Calculated properties

| Crystal | Symmetry | Case | Functional | E(ε) − E(0) [meV per atom] | Average of the two in-plane principal stresses (tension taken as positive) [GPa] |
|---|---|---|---|---|---|
| Sr3Al3Si2SbO14 | P321 | -0.75% biaxial strain in the (0001) plane | MACE-MPA-0 (machine-learned potential) | 0.804 | -1.319 |